Simulation summary

* elementary step chain-C6* → CCCC* + C2* on RuAl(100) (Al termination), chain-C6: a chain of bare carbon atoms: rev-vdW-DF2 (remark: this method missed its lab check) Ea from the adsorbed reactant 1.33 eV
* reaction Ru(EtCp)(dmpd)* → Ru(EtCp)* + dmpd* on Ru(0001) precovered with 1.3 dmpd per nm², 1.59 nm² cell, dmpd: 2,4-dimethylpentadienyl: rev-vdW-DF2 (remark: this method missed its lab check on clean surfaces' barriers; only an estimate, as no saddle converged) Ea from the adsorbed reactant 1.08 eV
* *CH2N → *CH2 + *N over Mo(321): RPBE//rev-vdW-DF2 Ea from the adsorbed reactant 0.68 eV
* the reaction SiCl2I2* → SiCl2I* + I* on Si-terminated NbSi2(10-12): optB88-vdW//rev-vdW-DF2 (remark: the same calculation in rev-vdW-DF2 missed its lab check; the saddle is mainly another motion than the bond's breaking) Ea from the adsorbed reactant 0.18 eV, transition-state level on the energy profile, with the gas-phase reactant as zero -0.57 eV
* the reaction CF3C(O)2CHC(CF3)O* → hfac* + O* on Rh(111), hfac: hexafluoroacetylacetonate: rev-vdW-DF2 (remark: this method missed its lab check) Ea from the adsorbed reactant 0.26 eV
* formation of SiH3SiH2* and SiH2* from SiH3SiH2SiH2* on (10-11)-oriented hexagonal MoSi2 with a terminating Si layer: RPBE//rev-vdW-DF2 (remark: a bond is so stretched that an adsorbate may be little more than its pieces; the saddle has no imaginary mode on a rigid slab; a lower path, on which other bonds change too, may exist; the barrier may be far too high, as the path may not begin at the reactant's lowest pose) Ea from the adsorbed reactant 0.38 eV
* elementary step Ta(CH3)Cl2* + * → TaCl2* + CH3* on Al-terminated Al3Ta(110): RPBE//rev-vdW-DF2 Ea from the adsorbed reactant 0.47 eV
* splitting of surface-bound SiBrCl into surface-bound SiCl and one bromine adatom on the silicon/titanium-terminated (131) face of C54 TiSi2 (a-axis shortest, c-axis longest): rev-vdW-DF2 (remark: this method missed its lab check; further bonds break past the saddle) Ea from the adsorbed reactant 0.00 eV
* AlClI3* dissociation to AlI3* + Cl* on the RhAl(110) surface exposing both Al and Rh: optB88-vdW//rev-vdW-DF2 (remark: the same calculation in rev-vdW-DF2 missed its lab check; only an estimate, as no saddle converged; further bonds break past the saddle) Ea from the adsorbed reactant 0.62 eV
* Al/Ir-terminated IrAl(110): Al(Me-amd)(CH3)* -> Al(CH3)* + Me-amd*, Me-amd: N,N'-dimethylacetamidinate: RPBE//rev-vdW-DF2 (remark: the saddle has no imaginary mode on a rigid slab) Ea from the adsorbed reactant 0.44 eV
* surface reaction CH3N(CH2)CHCHN(CH2)CH3* → CH3N(CH2)CHCN(CH2)CH3* + H* on the Ni-terminated δ-Ni2Si(100) surface (axes b < a < c): optB88-vdW//rev-vdW-DF2 (remark: the same calculation in rev-vdW-DF2 missed its lab check) Ea from the adsorbed reactant 1.39 eV
* ligand loss from Al(N(CH3)2)2Cl* to give Al(N(CH3)2)Cl* and N(CH3)2* on aluminum/cobalt-terminated CoAl(110): RPBE//rev-vdW-DF2 (remark: the barrier may be far too high, as the path may not begin at the reactant's lowest pose) Ea from the adsorbed reactant 0.82 eV, transition-state level on the energy profile, with the gas-phase reactant as zero -0.16 eV
* the reaction SiFCH3* → CH3* + SiF* on Si-terminated PtSi(011) (axes b < a < c): optB88-vdW//rev-vdW-DF2 (remark: the same calculation in rev-vdW-DF2 missed its lab check) Ea from the adsorbed reactant 1.17 eV
* the reaction CH2NCH2* → CH2N* + CH2* on N/Ti-terminated TiN(100): r²SCAN+rVV10//rev-vdW-DF2 (remark: the same calculation in rev-vdW-DF2 missed its lab check) Ea from the adsorbed reactant 1.89 eV
* splitting of chemisorbed or physisorbed CH3CH(CH3)NC(CH3)NC(CH2)CH3 into CH3CH(CH3)NC(CH3)N* + CH3CCH2* on aluminum-terminated θ-CuAl2(001): optB88-vdW//rev-vdW-DF2 (remark: the same calculation in rev-vdW-DF2 missed its lab check) Ea from the adsorbed reactant 0.90 eV
* Co(CH2CHCH2)(CO)3* dissociation to Co(CH2CHCH)(CO)3* + H* on the CoSi(100) surface exposing both Co and Si: RPBE//rev-vdW-DF2 Ea from the adsorbed reactant 0.28 eV, transition-state level on the energy profile, with the gas-phase reactant as zero 0.11 eV
* the reaction CH2CO* → CH2* + CO* on W(110): optB88-vdW//rev-vdW-DF2 (remark: the same calculation in rev-vdW-DF2 missed its lab check) Ea from the adsorbed reactant 0.80 eV, transition-state level on the energy profile, with the gas-phase reactant as zero -2.12 eV
* *OCHC(O)O → *CHC(O)O + *O over Cu(111): rev-vdW-DF2 (remark: this method missed its lab check) Ea from the adsorbed reactant 1.80 eV
* elementary step SiH3N(CH3)2* + * → N(CH3)2* + SiH3* on Si-terminated CoSi2(111): rev-vdW-DF2 (remark: this method missed its lab check; the surface itself rearranges; only an estimate, as no saddle converged) Ea from the adsorbed reactant 0.70 eV, transition-state level on the energy profile, with the gas-phase reactant as zero -0.30 eV
* reaction Ir(MeCp)(chd)* → Ir(cyclo[CH2CHCHCHCHCH])(MeCp)* + H* on Ir(111) precovered with 1.2 (MeCp) per nm², 1.61 nm² cell, chd: 1,3-cyclohexadiene: RPBE//rev-vdW-DF2 (remark: the reactant is unbound in this method, so this means little) Ea from the adsorbed reactant 0.98 eV
* conversion of Ta(CH3O)2(NH)* to Ta(CH3OH)(CH3O)N* on N-terminated ε-TaN(10-11): rev-vdW-DF2 (remark: this method missed its lab check) Ea from the adsorbed reactant 1.78 eV
* transformation of surface-bound MoO(NH3) into surface-bound Mo(NH2)(OH) on the Mo/N-terminated (001) facet of β-phase Mo2N: r²SCAN+rVV10//rev-vdW-DF2 (remark: the same calculation in rev-vdW-DF2 missed its lab check) Ea from the adsorbed reactant 1.17 eV
* dissociation of adsorbed SiF2I into SiF2* and I* on Si-terminated TaSi2(10-12): rev-vdW-DF2 (remark: this method missed its lab check) Ea from the adsorbed reactant 0.15 eV
* reaction Al(dmap)(CH3)* → Al(CH3)* + dmap* on Ni(111), dmap: 1-dimethylamino-2-propoxide: optB88-vdW//rev-vdW-DF2 (remark: the same calculation in rev-vdW-DF2 missed its lab check) Ea from the adsorbed reactant 0.88 eV
* reaction SiH2Cl2* → SiHCl2* + H* on Ni/Si-terminated NiSi(111) precovered with 1.9 acac per nm², 1.54 nm² cell, acac: acetylacetonate: RPBE//rev-vdW-DF2 (remark: the reactant is unbound in this method, so this means little) Ea from the adsorbed reactant 0.04 eV
* reaction SiOC(CH3)(CHC(CH3)(O))* → acac* + Si* on Si-terminated NiSi2(111), acac: acetylacetonate: rev-vdW-DF2 (remark: this method missed its lab check) Ea from the adsorbed reactant 1.02 eV
* cleavage of CH2OH* into CH2* and OH* on MnP-type RhSi(011) terminated by Si (axis convention b < a < c): optB88-vdW//rev-vdW-DF2 (remark: the same calculation in rev-vdW-DF2 missed its lab check) Ea from the adsorbed reactant 0.43 eV
* AlH2(CH3)* dissociation to AlH(CH3)* + H* on the NiAl(110) surface exposing both Al and Ni: optB88-vdW//rev-vdW-DF2 (remark: the same calculation in rev-vdW-DF2 missed its lab check) Ea from the adsorbed reactant 0.10 eV, transition-state level on the energy profile, with the gas-phase reactant as zero -1.97 eV